With r2SCAN+rVV10, we obtain for Na₃HCl₂ (space group P3̄m1) a calculated band gap of 4.85 eV.
With HSE06 hybrid DFT, we obtain for La₂Ag₂SiSn (space group P3m1) a calculated band gap of 0.00 eV.
With SevenNet-0 (machine-learned potential), we obtain for the Ag-Cu-Ga compound AgCuGa (space group P6̄m2) a heat of formation of -0.03 eV per atom.
Calculations on the Ni-In-Sn compound Ni₆In₅Sn (space group R32) with r2SCAN meta-GGA (remark: without LO-TO splitting) yield a maximum zone-center phonon frequency (no LO-TO splitting) of 227 cm-1.
Calculations on HfZr2Co3Zn3In3 (space group Imm2) (+1.5% biaxial strain in the (001) plane) with r2SCAN meta-GGA yield a longest center-to-vertex distance in the Hf coordination polyhedron of 2.746 Å and a relative change in the (001) interplanar spacing of -2.054 %.
With HSE06 hybrid DFT, we obtain for CdGa₂Se₄ (cadmium gallium selenide) (space group P4̄2m) (lattice parameters set to MgGa₂Se₄ values) a calculated lowest direct band-gap energy E_dir of 2.060 eV. Measurements on unstrained CdGa2Se4 (I-4) find a smallest direct gap of 2.43 eV (direct, optical absorption).
Calculations on Gd₃TiO (gadolinium titanium oxide) (space group P4̄m2) with DFT (PBEsol) (remark: doubtful) yield a crystal density of 8.309 g/cm3, a mean nearest-neighbour distance of 2.567 Å, an a of 4.758 Å, a c of 4.729 Å and a mean bond length between the Ti site and its 12 nearest neighbours of 3.357 Å.
Calculations on CaMgPd₂O₆ (calcium magnesium palladium oxide) (space group Amm2) with r2SCAN+D3(BJ) yield a heat of formation of -1.58 eV per atom.
Calculations on Ca₂Mg₂Au₄AlGa (space group C222) with HSE06 hybrid DFT yield a volume of 21.5 Å3/atom.
With PET-OMAD-S (machine-learned potential), we obtain for NaIrS₂ (sodium iridium sulfide) (space group P3̄m1) a Voigt–Reuss–Hill shear modulus of 38.55 GPa, an aggregate Young's modulus Y (VRH) of 98.56 GPa, an elastic modulus C11 of 170.7 GPa, an elastic modulus C12 of 58.15 GPa, an elastic modulus C13 of 36.76 GPa and an elastic modulus C33 of 95.77 GPa.
Calculations on the Hf-Zr compound Hf₄Zr (space group I4/m) (lattice parameters set to Sc₄Zr values) with DFT-LDA yield an average DOS within approximately ±0.2 eV of the Fermi level of 1.637 states/eV per atom.
Calculations on TaV₂N (tantalum vanadium nitride) (space group C2/m) with rev-vdW-DF2 yield a heat of formation of -0.85 eV per atom.
Calculations on Cs₂Li₂Cd₂Te₃Se (space group C2) with HSE06 hybrid DFT yield a heat of formation of -1.07 eV per atom.
With HSE06 hybrid DFT, we obtain for Sr₂HfPtO₆ (strontium hafnium platinum oxide) (space group C2/m) (+1.5% equibiaxial strain in (001)) a calculated lowest direct band-gap energy E_dir of 3.479 eV.
Calculations on Mg₃ZnTe₄ (magnesium zinc telluride) (space group Cm) with HSE06 hybrid DFT yield a volume of 32.6 Å3/atom.
With DFT (PBEsol), we obtain for BaLaCoS₄ (barium lanthanum cobalt sulfide) (space group I4mm) a volume of 21.6 Å3/atom.